Calculated properties

Within r²SCAN, a Zn atom (neighbours O at 1.92, 1.96 and 1.99 Å; H at 2.11 Å; nearest metal In at 2.79 Å; 2.11 Å from the defect) at an O vacancy holding one H (charge 0; as H on metal; the missing O was bonded to 1 In and 3 Zn; nearest metals In at 1.6 Å, Zn at 2.2 Å, Zn at 2.3 Å, Zn at 3.0 Å and In at 3.2 Å) in amorphous InGaZnO4 (remark: not checked against measurements; a learned potential made the glass; it may ionize in a larger cell; the isotropic part lacks core polarization; this form is never the stable one in HSE06) is found to have a Fermi contact term a_iso for ⁶⁷Zn of 133 MHz, a ⁶⁷Zn HFC tensor principal value of least magnitude of 125 MHz, an intermediate-magnitude principal value of the ⁶⁷Zn hyperfine tensor of 129 MHz and a principal ⁶⁷Zn hyperfine coupling constant of largest magnitude of 146 MHz.